the reactant complex of the gas-phase abstraction Ru(cymene)(tmm) + H → Ru(cyclo[C(CH(CH2)(CH3))CHCHC(CH3)CHCH])(tmm) + H2, doublet; cymene: p-cymene, tmm: trimethylenemethane by ωB97M-V//ωB97X-D3(BJ) (remark: not checked against measurements) => H_rel (298 K, separated reactants as zero) 0.6 kJ mol⁻¹
gaseous InMeF(dmp), name: (3-dimethylaminopropyl)fluoro(methyl)indium by r2SCAN-D4//ωB97X-D3(BJ) (remark: not checked against measurements; the ion is at best metastable) => vertical detachment energy of the isomerized anion 1.04 eV
aluminium (Al) in Fm-3m, cubic, N_i center, preferred site, N with 4 Al nearest neighbors, NH3 as N source and H2 as by-product by r2SCAN+rVV10 on rescaled r2SCAN geometries (remark: the same calculation in r2SCAN missed its lab check on heats of solution) => heat of solution without zero-point correction 0.08 eV, ΔE_sol (with r2SCAN ZPE correction) -0.33 eV
a free-standing (01-12) film of 8 cation layers cut from α (corundum, R-3c) Ga2O3, indexed on a 5.0 × 5.0 × 13.4 Å cell, with 1 H2O taken up on each face per 27 Å² cell by LDA on r2SCAN+rVV10 geometries (remark: not checked against measurements; sensitive to the arrangement of H) => absolute vacuum-level difference between the two surfaces 0.00 eV